First-principles data

compound	symmetry	system	method	surface energy γ [J/m²]
orthorhombic Gd4Mo4O11(010) surface	Pbam	top layer Gd, then Gd and 4 O	r²SCAN+U	1.4
triclinic Gd2W4O15(001) surface	P-1	top layer 2 O, then 2 W	r²SCAN	0.5
orthorhombic SrMg4Ga2(010) surface	Cmmm	top layer 2 Mg, then Ga	r²SCAN	0.8
orthorhombic BaCaV2O7(100) surface	Pnma	top layer O, then Ba	r²SCAN	0.6
Ge2SiO6	C2/c	(110) surface, ending in O over Ge	r²SCAN	0.7
orthorhombic BaCaSn3(001) surface	Cmce	top layer a half layer of Ba, then BaSn	r²SCAN	0.6
Ni6ZnAl8	R-3	(11-26) surface, ending in Ni6ZnAl8 over Ni6ZnAl8	r²SCAN	2.0
rhombohedral Ga3AlO6(10-11) surface	R-3	top layer AlO, then O	r²SCAN	1.9
monoclinic cesium hydrogen sulfate (CsHSO4)	P2_1/c	(010) surface, top layer a half layer of O, then O	r²SCAN	0.2
Cd4ZnTe5	R3m	(11-20) surface, ending in Cd4ZnTe5 over Cd4ZnTe5	r²SCAN+rVV10	0.3
MnCo2Ga3	P4/mmm	(001) surface, ending in half a plane of Mn over Ga	r²SCAN	1.5
aragonite-type lanthanum borate(101) surface	-	top layer 2 O, then La	r²SCAN	0.8